When Sc$_{3}$Se$_{4}$ (Pm$\bar{3}$m, #221) is calculated with r2SCAN+rVV10, the cell volume per atom is 22.3 Å³ per atom.
We ran DFT-r2SCAN on KNiF5 (P21) and found that its magnetization M is 0.00 μB per atom.
We ran DFT-r2SCAN on SrPbHg6Ti8O24 (R-3) and found that its calculated density is 8.06 g/cm^3.
We ran DFT-r2SCAN on MoAs (P-6m2) and found that its calculated density is 8.79 g/cm^3, its ΔE vs. competing phases is 37 meV per atom, its cohesive energy E$_{c}$ is 4.51 eV/atom and its density of states at the Fermi energy is 0.42 per eV per atom.
We ran DFT-r2SCAN on In$_{3}$O$_{6}$Sn (Cmc2$_{1}$, #36) and found that its ΔH$_{f}$ is -1.61 eV/atom.
When lead molybdenum oxide (P2$_{1}$/c, #14) (temperature: 300) is calculated with DFT-r2SCAN, the κ$_{L}$ along the highest-κ direction at room temperature (r2SCAN, BTE) is 0.86 W/(m·K), the κ$_{L}$ (avg., isotopically pure, 300 K, r2SCAN-BTE) is 0.70 W/(m·K), the fractional four-phonon contribution to the inverse lifetime of heat-carrying phonons at room temperature from Boltzmann transport theory at the r2SCAN level is 19.7 %, the cutoff MFP giving half of the total lattice thermal conductivity at room temperature by the BTE with the r2SCAN meta-GGA is 0.8 nm, the κ$_{ph}$,a (300 K, r2SCAN BTE) is 0.52 W/(m·K) and the b-axis lattice thermal conductivity at room temperature from the Boltzmann transport equation with r2SCAN is 0.86 W/(m·K). Experiment gives PbMoO4 (scheelite, I41/a) a thermal conductivity of 1.5 W/(m K) (single crystal, 298 K).
When AuInZr (F$\bar{4}$3m, #216) (temperature: 300) is calculated with Boltzmann equation in r2SCAN, the average lattice thermal conductivity at room temperature (r2SCAN) is 12.73 W/(m·K), the minimum principal component of κ$_{ph}$(300 K) from the BTE at the r²SCAN level is 12.73 W/(m·K), the lattice thermal conductivity anisotropy ratio κ$_{max}$/κ$_{min}$ at room temperature (BTE, r2SCAN) is 1.00, the average phonon broadening relative to mode frequency at room temperature from the BTE with the r2SCAN functional is 0.50 % and the wave-like tunneling fraction of the lattice thermal conductivity at room temperature from the Boltzmann transport equation with r2SCAN is 0.00 %.
When In$_{3}$LaS$_{6}$ (P2$_{1}$/m, #11) is calculated with derived from AMSET without the carriers' screening of phonons (r2SCAN's bands fitted to HSE06's, with spin-orbit coupling), and from the phonons' Boltzmann equation (r2SCAN), the ZT_max (n-type, T = 900 K, κ$_{ph}$ scaled from 300 K) is 0.39.
When Se$_{3}$SnZr (R$\bar{3}$, #148) is calculated with r2SCAN+rVV10, without spin-orbit coupling, over all directions, the CBM effective mass is 0.68 m0.
When TiPd5Hg2 (P4/mmm) is calculated with DFT-r2SCAN, the ΔE vs. competing phases is 21 meV per atom and the density of states at the Fermi energy is 0.23 per eV per atom.
We ran Boltzmann equation in PET-MAD, on a structure that the potential relaxed and DFT didn't on Cu$_{6}$O$_{4}$Sr (Pban, #50) (temperature: 300) and found that its proportion of lattice thermal conductivity due to interband phonon tunnelling at room temperature (Boltzmann transport, machine-learned interatomic potential) is 15.32 %, its four-phonon scattering fraction for heat-carrying phonons at room temperature (BTE, MLIP) is 14.1 %, its Λ$_{50}$ at room temperature (phonon BTE, MLIP) is 12.6 nm, its lattice thermal conductivity along the a axis at room temperature from the Boltzmann transport equation with a machine learning interatomic potential is 2.22 W/(m·K), its bb component of the lattice thermal conductivity tensor at room temperature (BTE with MLIP force constants) is 1.73 W/(m·K) and its κ$_{ph}$ ∥ c (300 K, BTE, ML potential) is 1.31 W/(m·K).
We ran optB86b-vdW on LaAuBi2 (P4/nmm) and found that its ΔH$_{f}$ is -0.68 eV/atom.
When a (0001)-oriented GaInO$_{6}$Te surface (P312, #149) is calculated with DFT-r2SCAN (remark: may be polar), the surface energy γ is 2.42 J/m2.
We ran DFT-HSE06 on F$_{3}$HgO$_{7}$Ta$_{3}$ (Amm2, #38) and found that its magnetization M is 0.00 μB per atom.
When As$_{2}$SiTe$_{4}$ (R$\bar{3}$m, #166) is calculated with r2SCAN+D4, the cell volume per atom is 26.9 Å³ per atom.
When P$_{6}$PdPt$_{2}$ (P2$_{1}$/c, #14) is calculated with r2SCAN+rVV10, the calculated density is 8.09 g/cm^3, the ΔE vs. competing phases is 16 meV per atom and the cohesive energy E$_{c}$ is 4.90 eV/atom.
When rutile tin(IV) oxide (P4$_{2}$/mnm, #136) is calculated with perturbation theory (r2SCAN), the electronic dielectric constant supplied to AMSET is 4.1.
When a (100)-oriented Ag$_{2}$Bi$_{4}$CO$_{9}$ surface (Fmm2, #42) is calculated with r2SCAN+rVV10, the surface energy γ is 0.95 J/m2.
We ran Boltzmann equation in PET-MAD, on a structure that the potential relaxed and DFT didn't on zinc metaborate (Pnma, #62) (temperature: 300) and found that its average lattice thermal conductivity at room temperature from the Boltzmann transport equation with a machine-learned potential is 26.82 W/(m·K), its highest principal lattice thermal conductivity at room temperature from the Peierls–Boltzmann equation with a machine-learned force field is 31.85 W/(m·K), its κ$_{L}$ along the lowest-κ direction at room temperature (MLIP, BTE) is 17.12 W/(m·K), its κ$_{L}$,max/κ$_{L}$,min at room temperature (MLIP, BTE) is 1.86, its average lattice thermal conductivity without isotope scattering at room temperature from the Boltzmann transport equation with a machine-learned interatomic potential is 28.17 W/(m·K) and its mean relative phonon linewidth at room temperature (BTE, machine-learning potential) is 0.86 %.
We ran r2SCAN+rVV10 on BiLiS$_{4}$Sn (P4/nnc, #126) and found that its modulus of rigidity (G) is 12 GPa and its Young's modulus of elasticity is 32 GPa.
We ran DFT-r2SCAN on Ag$_{2}$O$_{9}$Pd$_{3}$ (Cmmm, #65) (remark: the magnetic order is undecided) and found that its magnetization M is 0.05 μB per atom.
When Cu$_{2}$NiO$_{4}$Sn (P2/c, #13) (temperature: 300) is calculated with Boltzmann equation in PET-OMat, on a structure that the potential relaxed and DFT didn't, the four-phonon scattering fraction for heat-carrying phonons at room temperature (BTE, MLIP) is 17.0 %, the Λ$_{50}$ at room temperature (phonon BTE, MLIP) is 126.1 nm, the lattice thermal conductivity along the a axis at room temperature from the Boltzmann transport equation with a machine learning interatomic potential is 20.79 W/(m·K), the bb component of the lattice thermal conductivity tensor at room temperature (BTE with MLIP force constants) is 7.74 W/(m·K) and the κ$_{ph}$ ∥ c (300 K, BTE, ML potential) is 9.80 W/(m·K).
When As$_{4}$Si$_{3}$ (C2/m, #12) is calculated with DFT-r2SCAN, the calculated density is 3.53 g/cm^3, the ΔE vs. competing phases is 39 meV per atom and the cohesive energy E$_{c}$ is 3.72 eV/atom.
When CsCl-type MoTa (wavelength: 633, thickness: 10) is calculated with DFT-r2SCAN, the minimum plasma frequency over polarization directions is 8.05 eV, the intermediate principal plasma energy normalized to the largest is 1, the reflectance at 633 nm is 54 %, the −ε$_{1}$/ε$_{2}$ at 633 nm is 0.17, the CIE 1976 lightness (L*) is 76 and the CIELAB a* is 3.